{"formula": "Al3Lu", "sg": "Pm-3m", "case": "interstitial O next to a vacancy of Al, in a hole beside the vacant site", "xc": "DFT-r2SCAN", "remark": "another form may be the real one", "relaxation volume V_rel calculated with a supercell of 216 lattice sites [Å^3]": 6.1, "shortest defect–Al distance [Å]": 1.92, "O defect to vacant-site-center distance [Å]": 2.28, "QTAIM charge of the O defect atom [e]": -1.83}
{"formula": "an As vacancy near the interface of pseudomorphic Al0.25Ga0.75As on GaAs(001)", "case": "3.5 Å into the GaAs from interface 1, at a site bonded to 4 Ga, Fermi level at the VBM of GaAs, against grey As", "xc": "HISS", "remark": "one site in one model; not checked against measurements", "defect formation energy in charge state +3 [eV]": 3.00, "defect formation energy in charge state +2 [eV]": 3.27, "defect formation energy in charge state +1 [eV]": 3.34, "defect formation energy in charge state 0 [eV]": 4.34, "defect formation energy in charge state -1 [eV]": 5.26}
{"formula": "a-InGaZnO (In:Ga:Zn = 1:1:4)", "case": "O atom (of those within 4 Å) whose 1s level changes most at an O vacancy (charge +2)", "xc": "LAK on r2SCAN geometries", "remark": "such values missed their lab check; a learned potential made the glass; some sites include a lasting rearrangement of the glass", "mean abs(C_Q) of ¹⁷O over 4 sites coordinated by 4 Zn [MHz]": 1.63}
{"formula": "a-InZnO (In:Zn = 2:1)", "case": "In atom (bonded to 6 O; 3.33 Å from the defect) at an O vacancy (charge +2; the missing O was bonded to 4 In; nearest metals In at 2.1 Å, In at 2.3 Å, In at 2.5 Å, In at 2.6 Å and In at 3.3 Å)", "xc": "DFT-r2SCAN", "remark": "not checked against measurements; a learned potential made the glass; without the cell's charged background, about 0.2 eV higher per unit of positive charge; with the core hole its sign may differ", "initial-state ΔBE(In 1s) vs. the In mean in the defect-free film [eV]": 0.34, "initial-state ΔBE(In 1s) vs. the same atom without the defect [eV]": 0.12}
{"formula": "monoclinic ZrO2", "case": "interstitial C (C_{i}), net spin 1 μB at charge -1 and 0 μB at charge -2, in a metastable form at charge -1", "xc": "DD-r2SCAN", "remark": "one charge is never the lowest (negative U); the host also self-traps holes; such barriers missed their lab check, and real ones can be far lower", "activation barrier for capture of a hole at charge -2, Marcus model [eV]": 1.42}
{"formula": "SiCl2OCH(CH3)2(ads) → SiClOCH(CH3)2(ads) + Cl(ads) on Ti5Si3(0001) with mixed Si/Ti termination", "xc": "r2SCAN+rVV10//rev-vdW-DF2", "remark": "the same calculation in rev-vdW-DF2 missed its lab check; run without spin, with rev-vdW-DF2's change with spin added; the program warned about an electronic state; further bonds break past the saddle", "E_TS − E_IS, with the adsorbed reactant as initial state [eV]": 0.92}
{"formula": "Si46N32C26H28 model of a-SiCN:H at 21 at% H", "case": "reaction Si-C + H2 → Si-H + H-C of one molecule with one Si-C bond, at one 2.03 Å bond picked for a low transition state, with the attacked Si bonded to 2 N and 2 C, and the leaving C to 4 Si at angles of 112°, 121° and 131° to the bond", "xc": "r2SCAN on r2SCAN+rVV10 geometries", "remark": "not checked against measurements; the glass is a bond-switching model; this glass's gap and easiest reactions may be those of defects", "initial-state energy (molecule next to the bond) referenced to the free gas and the bare glass [eV]": 0.17}
{"formula": "reaction CH3OH* → CH3* + OH* on Ir(111) precovered with 1.9 (MeCp) per nm²", "case": "1.61 nm² cell", "xc": "RPBE//rev-vdW-DF2", "remark": "it binds differently on the clean surface; the clean surface's cell may differ in width", "coverage-induced shift of the transition-state energy from its clean-surface value, both relative to the gas phase [eV]": 0.03}